Computed values

1. PtAuInBi in P-6m2: r²SCAN bulk modulus 99 GPa
2. HgCd<sub>3</sub>GeTe<sub>6</sub> in No. 9: HSE06 formation energy -0.3 eV/atom
3. CuI (cuprous iodide) in No. 129: HSE06 calculated least direct gap 2.85 eV; vs observed: CuI (F-43m): band gap = 3.0 eV (approximate)
4. Y<sub>2</sub>O<sub>2</sub>HF in No. 160, temperature: 300: Boltzmann equation in PET-MAD, on a structure that the potential relaxed and DFT didn't share of the lattice thermal conductivity that is tunnelling between modes at 300 K by the Boltzmann equation in a learned potential 2.31 %, share of the heat-carrying phonons' scattering that is by four-phonon collisions at 300 K by the Boltzmann equation in a learned potential 3.8 %, free path beyond which half of the heat is carried at 300 K by the Boltzmann equation in a learned potential 39.0 nm, lattice thermal conductivity along a at 300 K by the Boltzmann equation in a learned potential 11.33 W/(m K), lattice thermal conductivity along b at 300 K by the Boltzmann equation in a learned potential 11.33 W/(m K), lattice thermal conductivity along c at 300 K by the Boltzmann equation in a learned potential 10.86 W/(m K)
5. Cu2MgO4 in P2/m, temperature: 300: r²SCAN+U lattice thermal conductivity in its best direction at 300 K by the Boltzmann equation in r2SCAN+U 62.53 W/(m K), mean lattice thermal conductivity with one isotope of each element at 300 K by the Boltzmann equation in r2SCAN+U 27.33 W/(m K), share of the heat-carrying phonons' scattering that is by four-phonon collisions at 300 K by the Boltzmann equation in r2SCAN+U 8.0 %, free path beyond which half of the heat is carried at 300 K by the Boltzmann equation in r2SCAN+U 40.9 nm, lattice thermal conductivity along a at 300 K by the Boltzmann equation in r2SCAN+U 7.95 W/(m K), lattice thermal conductivity along b at 300 K by the Boltzmann equation in r2SCAN+U 62.53 W/(m K)
6. AgHg3Ti3NbO12 in R3: r²SCANh (remark: without LO-TO splitting) highest zone-center phonon frequency 811 cm-1
7. GePo in No. 198: HSE06 calculated band gap 0.6 eV
8. TaNbO<sub>5</sub> in No. 9: r²SCANh static dielectric constant 33
9. Ti<sub>5</sub>Sn<sub>3</sub>O in No. 193, spin-orbit: if heavy: the Boltzmann equation for a metal (r²SCAN, scaled by Ziman's formula, with PBEsol's spin-orbit correction) phonon-limited resistivity at 77 K by Ziman's formula in r2SCAN, with any correction for spin-orbit coupling 10.86 μΩ cm
10. Hf<sub>3</sub>Bi in No. 82, gap: HSE06: Meep, on r²SCAN mask's difference in best focus between two pitches 7.1 nm, contrast of the mask's dense lines 94.3 %
11. Zn2Pt3O8 in R3m: r²SCAN net magnetic moment 0.0 μB/atom
12. Li<sub>2</sub>BaY<sub>2</sub>Sc<sub>2</sub>Te<sub>6</sub> in No. 166: r²SCAN volume 28 Å³/atom